We ran LDA on AgCuPS4 (I-4) and found that its density of states N(E) averaged over approximately E_F ± 0.4 eV is 0.543 states/eV per atom.
We ran GGA-PBEsol on a neutral Ir-site vacancy in Sc4IrCu2In (R-3m) (periodic cell with 32 atoms) and found that its density of states N(E) averaged over approximately E_F ± 0.4 eV is 0.741 states/eV per atom.
We ran r2SCAN+D3(BJ) on P substituting for Se (site 4 of 4) in 6R-TaSe2 (R3m) (25% P) and found that its density of states N(E) averaged over approximately E_F ± 0.4 eV is 0.387 states/eV per atom.
When Mn on the Co site in CoPt7 (Fm-3m) (1-in-4 replacement) is calculated with HSEsol, the density of states N(E) averaged over approximately E_F ± 0.4 eV is 0.587 states/eV per atom, the spin polarization around the Fermi energy is -25.66 %, the net spin magnetisation per cell is 23.15 Bohr magnetons and the maximum spin magnetic moment on a single atom is 4.381 Bohr magnetons.
We ran LDA on neutral interstitial Cu in HfCu2Al (P63/mmc) (periodic cell with 32 atoms) and found that its density of states N(E) averaged over approximately E_F ± 0.4 eV is 0.347 states/eV per atom.
When La2Ir4ZnGe3 (P-4m2) is calculated with r²SCAN, the density of states N(E) averaged over approximately E_F ± 0.4 eV is 0.508 states/eV per atom.
We ran TM on Nb3B4 (C2/m) and found that its density of states N(E) averaged over approximately E_F ± 0.4 eV is 0.302 states/eV per atom.
We ran HSE on Al substituting for Sn in ZrIrSn (P-62c) (1 in 12) and found that its density of states N(E) averaged over approximately E_F ± 0.4 eV is 0.254 states/eV per atom.
When a neutral Ta-site vacancy (site 4 of 4) in Ta7VC8 (P-1) (periodic cell with 32 atoms) is calculated with GGA-PBEsol, the density of states N(E) averaged over approximately E_F ± 0.4 eV is 0.333 states/eV per atom.
We ran HSE on CuAl2-type Ta2Ni (I4/mcm) and found that its density of states N(E) averaged over approximately E_F ± 0.4 eV is 0.676 states/eV per atom.
When neutral interstitial N in Hf4TiCN4 (I4/m) (periodic cell with 30 atoms) is calculated with HSE, the density of states N(E) averaged over approximately E_F ± 0.4 eV is 0.275 states/eV per atom.
When SrCa5Ag6 (P2/m) is calculated with HSE12s, the density of states N(E) averaged over approximately E_F ± 0.4 eV is 0.597 states/eV per atom.
We ran HSE on a neutral Se-site vacancy (next to 2 Mo and 1 Nb) in a sheet of NbMoSe4 (periodic cell with 36 atoms) and found that its density of states N(E) averaged over approximately E_F ± 0.4 eV is 0.340 states/eV per atom.
We ran HSE on AgAl (P3m1) and found that its density of states N(E) averaged over approximately E_F ± 0.4 eV is 0.265 states/eV per atom.
We ran r2SCAN+SOC on Au substituting for Ag in AgTaS3 (Cmcm) (1 in 6) (remark: doubtful: the average over energy may be far from the value at the Fermi level itself, and can even change the other way) and found that its density of states N(E) averaged over approximately E_F ± 0.4 eV is 0.037 states/eV per atom.
When a neutral Sr antisite on the Ti site in Sr2TiTaO6 (Fm-3m) (periodic cell with 40 atoms) is calculated with GGA-PBEsol, the density of states N(E) averaged over approximately E_F ± 0.4 eV is 0.113 states/eV per atom.
We ran BEEF-vdW on Pd2AuZn (P4/mmm) and found that its density of states N(E) averaged over approximately E_F ± 0.4 eV is 0.262 states/eV per atom.
When Pb on the Ge site in ScGe (Pnma) (25% Pb doping) is calculated with optB88-vdW, the density of states N(E) averaged over approximately E_F ± 0.4 eV is 0.572 states/eV per atom.
We ran r2SCAN+rVV10 on a neutral Lu-site vacancy in LuCu2O4 (I41/a) (periodic cell with 28 atoms) and found that its density of states N(E) averaged over approximately E_F ± 0.4 eV is 0.285 states/eV per atom, its spin polarization around the Fermi energy is 18.84 %, its net spin magnetisation per cell is 0.598 Bohr magnetons and its maximum spin magnetic moment on a single atom is 0.118 Bohr magnetons.
When MgLa12Al3 (P4/mmm) is calculated with HSE, the density of states N(E) averaged over approximately E_F ± 0.4 eV is 1.014 states/eV per atom.
We ran HSE on TiV3O6 (R3m) and found that its density of states N(E) averaged over approximately E_F ± 0.4 eV is 0.322 states/eV per atom.
When a neutral Al antisite on the Pt site in V6PtAl (Pm-3) (periodic cell with 32 atoms) is calculated with r²SCAN, the density of states N(E) averaged over approximately E_F ± 0.4 eV is 1.081 states/eV per atom.
We ran GGA-PBEsol on Cu on the Zn site in La6CoZn2 (P-62m) (1-in-6 replacement) and found that its density of states N(E) averaged over approximately E_F ± 0.4 eV is 1.165 states/eV per atom.
When neutral N in an interstitial position in MgZrGa2 (P4/mmm) (periodic cell with 32 atoms) is calculated with HSE, the density of states N(E) averaged over approximately E_F ± 0.4 eV is 0.281 states/eV per atom.